r2SCAN + T-matrix and Boltzmann transport gives Co on Si's site in 4H-SiC (space group P63mc) (4H polytype, hexagonal (h) Si site, charge -2, 3 unpaired electrons, no free-carrier scattering, averaged over directions) (remark: this method missed its lab check on dopants that give free carriers; the defect's scattering is probably a little low; leaves out scattering by the defect's spin or reorientation) a κL at room temperature with 1 × 10¹⁷ defects/cm³ of 427 W/(m K), a κL at room temperature with 1 × 10¹⁸ defects/cm³ of 416 W/(m K), a kL (300 K, defect conc. 1e19 cm⁻³) of 352 W/(m K), a kph (300 K, defect conc. 1e20 cm⁻³) of 212 W/(m K) and a κ_lat(300 K) at a defect concentration of 1×10²¹ cm⁻³ of 99.1 W/(m K).